compound, case, theory, remark, result
reaction Pt(CH3)3(Cp)* → Pt(CH2)(CH3)2(Cp)* + H* on Pt(111), -, RPBE//rev-vdW-DF2, "this method puts whole depositions too far uphill; an adsorbate's ring lies on the surface, and has nearly left its metal", reaction energy with each species adsorbed separately -0.58 eV
"β-Si3N4(0001) (NH2: 6.0 nm⁻², NH: 6.0 nm⁻²)", "etch step (*N)SiF3 + H2S(g) → *NH + SiF3(SH)(g) (H2S breaking the last Si-N back bond; once the site has reacted with 2 HF; the site also has a dative bond), supercell cross-section 1.50 nm²", HSE06-D3(BJ)//r²SCAN+rVV10, not checked against measurements; other bonds change too; the reference surface relaxed to a lower form, E(separated products) − E(separated reactants) 0.37 eV; reaction energy from separated reactants to adsorbed products -0.51 eV; energy required to desorb the volatile reaction product 0.88 eV
elementary step *SiFN(CH3)2 → *SiN(CH3)2 + *F on tetragonal-phase MoSi2(110) with mixed Mo/Si termination, -, optB88-vdW//rev-vdW-DF2, not checked against measurements, reaction energy with each species adsorbed separately 0.52 eV
the reaction NH3* + F* → NH2* + HF* on Ir(211) precovered with 12.8 F per nm², 1.09 nm² cell, RPBE//rev-vdW-DF2, "not checked against measurements; the layer rearranges into a higher form than its reference, and a lower one may exist; an adsorbed state may be short-lived", reaction energy with each species adsorbed separately 1.30 eV
SiH3Cl(ads) → SiH3(ads) + Cl(ads) on Si-terminated Mo3Si(110) at an Cl precoverage of 8.9 nm⁻², cell cross-section 1.35 nm^2, r²SCAN+rVV10//rev-vdW-DF2, "not checked against measurements; the layer rearranges into a higher form than its reference, and a lower one may exist", reaction energy with each species adsorbed separately 1.81 eV
bare RuO2(110), "etch step ClF3(g) → ClF (near the surface, with no covalent bond to it) + 2 F (each on 1 Ru) (ClF3 breaking its Cl-F bond), 1.18 nm² cell", r²SCAN+rVV10, not checked against measurements; r2SCAN+rVV10's magnetism here may be an artefact, reaction energy from the separated reactants to the product -4.69 eV
reaction Ti(CH3CH(CH3)O)4* + H* → Ti(CH3CH(CH3)O)3* + CH3CH(CH3)OH* on Si/Ti-terminated Ti5Si3(0001), -, rev-vdW-DF2, this method puts whole depositions too far uphill; the program warned about an electronic state, reaction energy with each species adsorbed separately 1.31 eV
the reaction Ti(N(CH3)2)3(Cp)* → Ti(N(CH3)2)2(Cp)* + N(CH3)2* on N/Ti-terminated TiN(100), -, RPBE//rev-vdW-DF2, this method puts whole depositions too far uphill, reaction energy with each species adsorbed separately -1.45 eV
reaction Si(CH3)(CHCH2)* → SiCH3* + CH2CH* on Al/Cu-terminated η2-CuAl(001) (axes b < c < a), -, RPBE//rev-vdW-DF2, not checked against measurements, reaction energy with each species adsorbed separately 0.13 eV
α-cristobalite SiO2(101) with 4.9 single silanols per nm², "reaction O-Si(SiCl3)Cl2* + H2O → O-SiCl2(OH)* + SiHCl3 (co-reactant's ligand exchange; following O-H* + Si2Cl6 → O-Si(SiCl3)Cl2* + HCl; the grafted Si is bonded to one O of the surface; SiCl3 = trichlorosilyl), 1.63 nm² cell", r²SCAN+rVV10, not checked against measurements; other bonds change too, E(separated products) − E(separated reactants) -0.90 eV; reaction energy from isolated reactants to adsorbed products (before desorption) -1.40 eV; energy change on desorption of the product molecule (adsorbed → gas) 0.50 eV
step MoBr4* + H* → MoBr3* + HBr* on Mo5Si3(110) with Si termination, -, optB88-vdW//rev-vdW-DF2, this method puts whole depositions too far uphill, reaction energy with each species adsorbed separately -0.08 eV
reaction Hf(CH3O)(MeCp)2(CH3)* + H* → Hf(MeCp)2(CH3)* + CH3OH* on Hf/N-terminated HfN(100), -, optB88-vdW//rev-vdW-DF2, this method puts whole depositions too far uphill, reaction energy with each species adsorbed separately 1.83 eV